First-principles data

We ran r²SCAN+rVV10 on one Xe atom in amorphous SiO2 of low density (at one cell's bottleneck, in a ring of 9 Si and 9 O atoms, centred 2.56 Å from the nearest atom of the undisturbed glass, closest contact Xe to O 2.98 Å) (remark: the glass is a bond-switching model) and found that its length of the hop over the barrier is 7.0 Å, its largest net move of an atom of the glass in the hop over the barrier is 0.0 Å, its barrier of that single hop from its shallower side (at coarser settings) is 0.76 eV and its barrier of that single hop from its deeper side (at coarser settings) is 0.78 eV.
When one CO molecule in Si$_{27}$C$_{18}$O$_{45}$H$_{54}$ supercell representing low-k OSG (SiCOH) with 2 terminal methyls per 3 Si (in the limiting constriction of one cell, whose centre lies 1.86 Å from the nearest atom of the undistorted network, shortest contact 2.24 Å for O···H) is calculated with r²SCAN+rVV10 (remark: the glass is a bond-switching model), the length of the hop over the barrier is 8.4 Å, the largest net move of an atom of the glass in the hop over the barrier is 0.4 Å, the barrier of that single hop from its shallower side (at coarser settings) is 0.66 eV and the barrier of that single hop from its deeper side (at coarser settings) is 0.71 eV.